Computed values

According to HSE06, monoclinic AuAg in P21/m, No. 11 has a transverse speed of sound in a polycrystal of 1.450 km/s and an elastic Debye temperature of 187.2 K. At the PBEsol level, monoclinic La2ScAlO6 in C2/m, No. 12 shows a transverse speed of sound in a polycrystal of 3.728 km/s and an elastic Debye temperature of 542.6 K. At the rVV10 level, trigonal Co3NiAl4 in P3m1, No. 156 shows a transverse speed of sound in a polycrystal of 2.905 km/s and an elastic Debye temperature of 412.9 K. At the PET-OMat-S (machine-learned potential) level, cubic ZrIrCuAl in P-43m, No. 215 shows a transverse speed of sound in a polycrystal of 1.915 km/s and an elastic Debye temperature of 256.4 K. At the PET-OMat-S (machine-learned potential) level, monoclinic Ag2CdSiSe2Te2 in Pm, No. 6 shows a transverse speed of sound in a polycrystal of 1.606 km/s and an elastic Debye temperature of 174.2 K. At the PBEsol level, tetragonal RhCo2Ir2Al5 in P4/mmm, No. 123 (on the lattice of RhCo2Ni2Al5) shows a transverse speed of sound in a polycrystal of 3.768 km/s and an elastic Debye temperature of 547.9 K. According to PBEsol, trigonal Al3P2As in P3m1, No. 156 has a transverse speed of sound in a polycrystal of 3.919 km/s and an elastic Debye temperature of 469.0 K. At the PET-OMat-S (machine-learned potential) level, tetragonal Zr4Ni4LiAg in P4/mnc, No. 128 shows a transverse speed of sound in a polycrystal of 2.413 km/s and an elastic Debye temperature of 315.4 K. According to r2SCAN, rhombohedral Zn2SbNi3O8 in R-3m, No. 166 (remark: not the ground state) has a transverse speed of sound in a polycrystal of 3.343 km/s and an elastic Debye temperature of 507.1 K. At the r2SCAN level, Hf8FeCoZn2 in I4/mmm shows a transverse speed of sound in a polycrystal of 2.259 km/s and an elastic Debye temperature of 282.9 K. According to PBEsol, tetragonal Fe2WCSn in P4/mmm, No. 123 has a transverse speed of sound in a polycrystal of 3.116 km/s and an elastic Debye temperature of 444.4 K. At the MACE-MPA-0 (machine-learned potential) level, monoclinic Na2GaI3 in C2/m, No. 12 (C2/m order) shows a transverse speed of sound in a polycrystal of 1.415 km/s and an elastic Debye temperature of 142.6 K. According to PBEsol, NbFe2Ni5 in I4/mmm (on the lattice of CrFe2Ni5) has a transverse speed of sound in a polycrystal of 3.397 km/s and an elastic Debye temperature of 513.7 K. According to r2SCAN, hexagonal Mn4C2PSe in P-6m2, No. 187 has a transverse speed of sound in a polycrystal of 3.431 km/s and an elastic Debye temperature of 500.8 K. According to r2SCAN, tetragonal VFe2Ni5 in I4/mmm, No. 139 (remark: doubtful) has a transverse speed of sound in a polycrystal of 3.469 km/s and an elastic Debye temperature of 514.7 K. According to PBEsol, orthorhombic Ti2PtSiGe in Immm, No. 71 has a transverse speed of sound in a polycrystal of 3.275 km/s and an elastic Debye temperature of 440.3 K.